Sb$_4$Se$_3$S$_3$, sheet
functional: MACE-MPA-0+D3(BJ) (machine-learned potential)
alloy formation energy referenced to the corresponding Sb$_2$S$_3$ and Sb$_2$Se$_3$ sheets: 4.986 meV atom⁻¹